formula & case & method & remark & NQCC C_Q for ¹⁷O [MHz] \\
\hline
amorphous InGaZnO4 & O atom (bonded to 1 In, 1 Ga and 1 Zn; 3.22 Å from the defect) at an O vacancy holding one H (charge -1; as H on metal; the missing O was bonded to 3 In; nearest metals In at 1.9 Å, In at 2.0 Å, In at 2.2 Å, Zn at 3.0 Å and In at 3.1 Å) & HSE06 on r2SCAN geometries & such values missed their lab check; a learned potential made the glass; it may ionize in a larger cell; metals trap two of the electrons, and in HSE06 such forms are almost never as stable as charge +1 & 4.41 \\